DFT results

ωB97M-V//r2SCAN+rVV10 predicts that MoCl5 adsorbed on α-quartz SiO2(0001) with 9.7 geminal silanols per nm² (coverage 0.70 per nm², intact) (remark: the same calculation in r2SCAN+rVV10 missed its lab check) has an adsorption energy (negative if bound) of -0.88 eV.